With r2SCAN, we obtain for monoclinic CoAuInSb (P2/m) a formation energy of 0.02 eV per atom.
Calculations on orthorhombic Ti₃C (Cmcm) with r2SCAN+rVV10 (remark: doubtful: it includes the strain energy of another functional's geometry) yield a formation energy of -0.43 eV per atom.